Simulation summary

MgGaSiAs3 in C2221 by r²SCAN+rVV10 => compression modulus 69 GPa
AgAsIn₂S₂ in Cmc2₁, orthorhombic by r²SCAN => compression modulus 56 GPa